DFT results

VSi2 in Fm-3m, cubic; LDA (remark: doubtful: it includes the strain energy of another functional's geometry); energy relative to the P6422 structure: 775.0 meV/atom